First-principles data

PET-MAD-S 1.6 (machine-learned potential) run on Au2Cu4Pd (P-4m2) finished: volume = 14.7 Å³/atom